Computed values

* Cu2SiO4 (No. 132): r²SCAN+U maximum altermagnetic splitting ΔE_max 0.20 eV, average AM spin splitting 0.029 eV, energy of the lowest non-altermagnetic order relative to the lowest altermagnetic order 0.0 meV per magnetic atom
* TiTcO4 (No. 109): r2SCAN maximum altermagnetic splitting ΔE_max 0.63 eV, average AM spin splitting 0.138 eV, energy of the lowest non-altermagnetic order relative to the lowest altermagnetic order 4.0 meV per magnetic atom